[r2SCAN] Mo3Tc2Si3 (space group Fmmm): net spin moment = 0.0 μB per atom
[r2SCAN] Zr2HfN4 (space group No. 122): net spin moment = 0.0 μB per atom
[HSE06+D3] AlSiS3 (space group No. 2): net spin moment = 0.0 μB per atom
[r2SCAN] In2Nb3Ca (space group No. 123): net spin moment = 0.0 μB per atom
[r2SCAN] CoCaO3 (space group No. 74): net spin moment = 0.5 μB per atom
[r2SCAN] BiSnZnNa (space group No. 19): net spin moment = 0.0 μB per atom
[r2SCAN+rVV10] TiTe2O6 (space group No. 14): net spin moment = 0.0 μB per atom
[r2SCAN] MoMg2O4 (space group No. 227): net spin moment = 0.0 μB per atom